DFT results

Calculations on InSc3O6 (space group Cm) (on the lattice of InGa3O6) with r²SCAN yield a mean distance to the closest neighbouring atom of 2.019 angstrom and an average first-shell bond length around the Sc site of 2.078 angstrom.
With HSE, we obtain for monoclinic magnesium silver aluminum selenide (MgAgAlSe3) (space group Cm, No. 8) (Cm order with 57% unlike pairs) a cell volume per atom of 25.6 A^3/atom.
With SCAN+rVV10, we obtain for triclinic C7H7BrN2S (space group P-1, No. 2) (at 2 GPa) a harmonic mean of the directional hole effective masses of 2.393 m_e.
Calculations on orthorhombic WCrNi intermetallic (space group Imma, No. 74) (+2% biaxial strain in the (010) plane) with r²SCAN yield a calculated bandgap energy of 0.00 eV.
Calculations on orthorhombic Pb2Hg3S4Se (space group Imm2, No. 44) with MACE-MPA-0 (machine-learned potential) yield a formation energy of -0.21 eV atom⁻¹.
Calculations on tetragonal TiCrMn2Rh12 intermetallic (space group I4/mmm, No. 139) with GGA-PBEsol yield a formation energy of -0.24 eV atom⁻¹.
Calculations on B11 TiAu (space group P4/nmm, No. 129) (+3% biaxial strain in the (110) plane, other dimensions held) with TM yield a reflectance at 589 nm of 58.37 %, a real part of the complex refractive index at 589 nm of 3.090, an Im(ñ) at 589 nm of 3.600, a real part of the complex refractive index at 193 nm of 1.311 and an Im(ñ) at 193 nm of 2.408.
Calculations on monoclinic C2H6Zn (space group P21/c, No. 14) (at 4 GPa) with r2SCAN+D3(BJ) yield a lowest optical-branch frequency at the BZ center (negative for an imaginary mode) of 71.31 cm-1.
With HSE, we obtain for hexagonal TaNbPd6 intermetallic (space group P-6m2, No. 187) (-2% biaxial strain in the (11-20) plane) a DOS within ~0.2 eV of EF of 0.388 states/eV per atom.
With GGA-PBEsol, we obtain for tetragonal Zr5IrGa2 intermetallic (space group I4/mmm, No. 139) a calculated bandgap energy of 0.00 eV.
With HSE06+D3, we obtain for orthorhombic C4H6N2S2Sn (space group Pmmn, No. 59) (at 4 GPa) a calculated direct gap Eg,dir of 4.735 eV and a harmonic mean of the directional hole effective masses of 2.164 m_e.
Calculations on tetragonal vanadium nickel selenide (VNi3Se4) (space group P-42m, No. 111) (+2% biaxial strain in the (001) plane, other dimensions held) with optB88-vdW yield a DOS within ~0.2 eV of EF of 1.063 states/eV per atom.